## Bi3Ta/HfSiO4 interface
r²SCAN results
remark: a learned potential made the glass; this method failed a lab check: effective work function on HfO₂
effective work function: 4.464 eV

## crystalline Nb3Zn on amorphous ZrO2 with 4.5 O/nm² between them
r²SCAN results
remark: a learned potential made the glass; this method failed its lab check
effective work function: 3.757 eV